Simulation summary

Calculations on BaCu3Si4O12 (C2/m) with r2SCAN+U (remark: the magnetic order is undecided) yield a maximum on-site magnetic moment of 0.70 μB, a saturation magnetic polarisation J_s of 0.15 T and a magnetic energy difference ΔE = E_other − E_FM (lowest-energy other order) of 0.0 meV per magnetic atom.
Calculations on La3NTe (Pnma) with r2SCAN+rVV10 yield a ΔH_f of -1.32 eV per atom.